DFT results

Crystal  Symmetry  Case  Theory  Result
Cu₂LaO₄  I4₁/a, no. 88  Ag incorporated on the Cu sublattice (AgCu), 1 of 8 replaced  r2SCAN  a 5.902 angstrom; c lattice constant 9.828 angstrom; mean dopant–neighbour distance over the 4 closest atoms 2.007 angstrom; volume change per atom 1.752 %
Cu₃NiLa₃  P1̄, no. 2  Pt incorporated on the Cu sublattice (PtCu) (next to 2 Cu), 1 of 12 replaced  r2SCAN  a 3.993 angstrom; unit-cell parameter b 5.773 angstrom; c lattice constant 14.92 angstrom; mean dopant–neighbour distance over the 2 closest atoms 2.864 angstrom; volume change per atom 0.480 %
AlIn₄ScN₆  C2, no. 5  -  r2SCAN  a 4.852 angstrom; unit-cell parameter b 14.59 angstrom; c lattice constant 4.881 angstrom
CrAl12  Im-3  -  r2SCAN  a 7.454 angstrom; theoretical density 3.013 g/cm³; average distance from each atom to its closest neighbor 2.652 angstrom; minimum interatomic distance 2.652 angstrom